Simulation summary

additional O atom in a-Mo36Si18N46, average over simulation cells / r2SCAN (remark: not checked against measurements; the glass itself settled at a saddle, which makes this unsure; a learned potential made the glass) / zero-point correction to the activation energy of permeation (from triplet O2 gas): 0.03 eV